Compound  Case  Theory  Remark  Result
t-ZrO2 (112) slab in vacuum (P42/nmc, 8 cation layers)  indexed on a 3.6 × 3.6 × 5.2 Å cell, with 1 NH3 taken up on each face per 37 Å² cell  one-shot HSE06 on r2SCAN+rVV10 orbitals and geometries  not checked against measurements; it may have no barrier to the lower form; sensitive to the arrangement of H; only metastable; the k-mesh can miss a band edge  E_vac − E_CBM(bulk) at the surface with the higher vacuum level 2.33 eV; electron affinity from the bulk CBM at the surface with the lower vacuum level 2.19 eV
a free-standing (100) film of 6 cation layers cut from antipolar orthorhombic (Pbca) HfO2  indexed on a 10.0 × 5.2 × 5.0 Å cell, with 1 HF taken up on each face per 26 Å² cell  r2SCAN+rVV10  not checked against measurements; sensitive to the arrangement of H; the k-mesh can miss a band edge  electron affinity from the bulk CBM, averaged over both surfaces 3.48 eV
freestanding Hf0.5Zr0.5O2 membrane with (-101) faces and 8 cation layers, derived from the monoclinic P21/c polymorph  Hf and Zr in alternate planes, bare  one-shot HSE06 on r2SCAN+rVV10 orbitals and geometries  not checked against measurements; the k-mesh can miss a band edge  electron affinity from the bulk CBM, averaged over both surfaces 1.99 eV